Computed values

the gas-phase oxidative addition Cu(acac) + HCl → CuH(acac)Cl, acac: acetylacetonate | PBE0-D3(BJ)//ωB97X-D3(BJ) (remark: the same calculation in ωB97M-V missed its lab check on transition metals' reaction enthalpies; a species has a lower, rearranged form; a species is a high-lying triplet, not what would really form) | H(products) − H(reactants) at 298 K: 101.9 kJ mol⁻¹
gas-phase reaction SiBr2F2 + HF → SiBrF3 + HBr | r2SCAN-D4//ωB97X-D3(BJ) | H(products) − H(reactants) at 298 K: -65.9 kJ mol⁻¹
homogeneous gas reaction in which B(CH3)3 and SiCl(CH3)3 swap ligands to yield BCl(CH3)2 and Si(CH3)4 | PW6B95-D3(BJ)//ωB97X-D3(BJ) (remark: not checked against measurements) | H(products) − H(reactants) at 298 K: 15.9 kJ mol⁻¹
gas-phase reaction Hf(CH3O)4 + HI → Hf(CH3O)3I + CH3OH | CCSD(T)//ωB97X-D3(BJ) (remark: the same calculation in ωB97M-V missed its lab check on transition metals' reaction enthalpies) | H(products) − H(reactants) at 298 K: -27.6 kJ mol⁻¹
homogeneous gas reaction in which WH(CH3)5 and SiH4 swap ligands to yield WH2(CH3)4 and SiH3CH3 | r2SCAN-D4//ωB97X-D3(BJ) (remark: not checked against measurements) | H(products) − H(reactants) at 298 K: -48.5 kJ mol⁻¹
gas-phase protolysis Ru(acac)3 + HCl → Ru(acac)2Cl + Hacac, Hacac: acetylacetone (enol), acac: acetylacetonate | PBE0-D3(BJ)//ωB97X-D3(BJ) (remark: the same calculation in ωB97M-V missed its lab check on transition metals' reaction enthalpies) | H(products) − H(reactants) at 298 K: 65.8 kJ mol⁻¹
the gas-phase reaction CH3CH2N(CH3)CH3 → CH3CH2NCH3 + CH3 | ωB97M-V//PBE0-D3(BJ) (remark: not checked against measurements) | 298 K enthalpy of reaction: 322.8 kJ mol⁻¹
gas-phase abstraction Rh(MeCp)(chd) + Br → Rh(cyclo[C(CH2)CHCHCHCH])(chd) + HBr, chd: 1,3-cyclohexadiene | PW6B95-D3(BJ)//ωB97X-D3(BJ) (remark: the same calculation in ωB97M-V missed its lab check on transition metals' reaction enthalpies) | H(products) − H(reactants) at 298 K: 11.5 kJ mol⁻¹